Calculated properties

compound	space group	case	functional	remark	result
Li2NiO3	C2/m	(010) surface, 12.6 Å film	PET-OMat-S (machine-learned potential)	-	E_surf 1.98 J m⁻²
LaP2Sb	Cm	substitutional Ba impurity at the La site, 16.7% Ba doping	GGA-PBEsol	-	computed energy of the lowest unoccupied state relative to the highest occupied state 0.000 eV
scandium gallium telluride Sc5Ga2Te	Fmmm	-	r²SCAN	-	unit-cell parameter a 10.53 Å; b 10.53 Å; lattice parameter c 12.36 Å
Ca5Ag	C2/m	(010) surface, 7.7 Å film	GGA-PBEsol	-	E_surf 0.62 J m⁻²
Ca3Ir2B	C2/c	neutral Ca vacancy (3-fold site), 24-atom cell, from the pure elements	GGA-PBEsol	-	E_form 2.27 eV
(1 0 0) AsTe3Y4 surface	I4/mmm	12.0 Å thick	HSE	-	density of states within about 0.2 eV of the Fermi energy 0.440 states/eV per atom
MgLa2Ni4Ge3	P-4m2	neutral Ni-on-La antisite, 30-atom cell	r²SCAN	-	avg. 1NN radial relaxation around the defect (+ outward, − inward) -0.054 Å; largest displacement of a host atom 0.285 Å
CoRuPt2Ni3	Imm2	-	HSE	doubtful: the cell isn't fully relaxed	density of states within about 0.4 eV of the Fermi energy 0.376 states/eV per atom; near-EF spin polarization -27.96 %; highest spin moment of any atom 2.389 μB; formation energy referenced to the Imm2 phases of CoPt3Ni3 and CoRu3Ni3 0.452 meV/atom
lanthanum aluminum nitride La3AlN	R-3m	substitutional O impurity at the N site, site fraction 1/7	r²SCAN	-	unit-cell parameter a 7.201 Å; lattice parameter c 8.813 Å; average distance from the dopant site to its 6 nearest neighbors 2.572 Å; change in cell volume per atom -0.516 %
(0 1 0) intermetallic HfIn2 surface	Cmmm	13.5 Å thick	GGA-PBEsol	-	electron work function 3.96 eV
K5AuCl4	C2/m	(010) surface, 4.4 Å film	HSE	-	E_surf 0.21 J m⁻²
(11-20) Cd3S3TeZn surface	P3m1	10.3 Å thick	OFR2	-	computed Eg (direct) 1.373 eV
Au4InSi	P-1	-	DFT-LDA	-	computed Eg 0.00 eV
intermetallic Zr2Ni2Au	P4/mbm	-	GGA-PBEsol	without LO-TO splitting	highest Γ-point phonon frequency 273 cm^-1
ordered In0.6Al0.4Sb	Cm	-	vdW-DF2	-	computed energy of the lowest unoccupied state relative to the highest occupied state 0.067 eV
copper germanide CuGe	P63/mmc	(11-20) surface, 11.3 Å thick	r²SCAN	-	nearest-neighbor distance averaged over all atoms 2.452 Å; separation of the film's two opposite outermost atomic planes 9.325 Å; shortest nearest-neighbor distance 2.420 Å
In2Sb2SeTe5	Cm	neutral interstitial In, 30-atom supercell, referenced to the pure elements	DFT-LDA	doubtful: it includes the strain energy of another functional's geometry	E_form 0.13 eV
1T-hafnium disulphide	-	substitutional Si impurity at the S site, site fraction 1/18	vdW-DF2	doubtful: the moment doesn't fit the electron count, so bands are partly filled on this k-mesh	total magnetization of the cell 0.501 μB; highest spin moment of any atom 0.090 μB
monoclinic Gd2O3	C2/m	Sc substituting for Gd (site 1 of 3), 8.33% Sc	GGA-PBEsol	-	unit-cell parameter a 13.90 Å; b 3.527 Å; lattice parameter c 8.645 Å; average distance from the dopant site to its 7 nearest neighbors 2.382 Å; change in cell volume per atom -1.758 %
niobium vanadium oxide NbVO5	Pnma	substitutional Mn impurity at the vanadium site, site fraction 1/4	DFT-LDA	-	total magnetization of the cell 2 μB; highest spin moment of any atom 1.348 μB
Al7P5As2	R3m	neutral As vacancy (site 1 of 2), 56-atom cell, from the pure elements	r²SCAN	-	E_form 4.30 eV
C3GeSi3Sn	Amm2	-	PET-OMat-S (machine-learned potential)	-	elastic Debye temperature θD 599.3 K
Ga6AlCN6	C2221	far pair	vdW-DF2	doubtful: the moment doesn't fit the electron count, so bands are partly filled on this k-mesh	total magnetization of the cell 1.304 μB; highest spin moment of any atom 0.295 μB
(1 0 1) intermetallic Ti5WCo4 surface	P4/mmm	11.8 Å thick	vdW-DF	-	density of states within about 0.2 eV of the Fermi energy 1.256 states/eV per atom
silver manganese selenide AgMnSe2	P-3m1	(10-10) surface, 9.8 Å thick	r²SCAN+rVV10	-	E_surf 0.60 J m⁻²
niobium tungsten titanium oxide Nb2WTiO8	Cmmm	(0 1 0) surface, 10.3 Å thick	HSE	doubtful: it includes the strain energy of another functional's geometry	E_surf 1.17 J m⁻²
HfWSi	Pnma	Cr substituting for W, 1 in 8	GGA-PBEsol	-	substitutional energy 0.18 eV
radium strontium sulfide RaSrS2	R-3m	substitutional As impurity at the S site, site fraction 1/14	HSE	-	total magnetization of the cell 1 μB; highest spin moment of any atom 0.344 μB
intermetallic PdNiIn2	Fm-3m	-	r²SCAN	-	density of states within about 0.2 eV of the Fermi energy 0.377 states/eV per atom; average band velocity magnitude at EF 9.269 10⁵ m/s
(1 0 0) intermetallic IrCo4Al5 surface	Cmmm	8.1 Å thick	HISS	doubtful: it includes the strain energy of another functional's geometry	E_surf 2.53 J m⁻²
(1 1 0) intermetallic Nb5Mo4Ru surface	P4/mmm	6.8 Å thick	HSE	-	density of states within about 0.2 eV of the Fermi energy 0.828 states/eV per atom
CSiTi2 MAX phase	-	-	AM05	-	density of states within about 0.4 eV of the Fermi energy 0.376 states/eV per atom